Simulation summary

Crystal, Symmetry, Theory, Remark, Excess enthalpy over a mechanical mixture of Cmmm KAg3Cl6 and Cmmm KAg3F6 [meV atom⁻¹]
orthorhombic KAg3Cl5F, No. 38, PET-MAD-S 1.6 (machine-learned potential), doubtful: the cell and its end members may not have kept one structure, 16.27
KAg3ClF5, Pm, DFT (PBEsol), doubtful: the cell and its end members may not have kept one structure, 12.65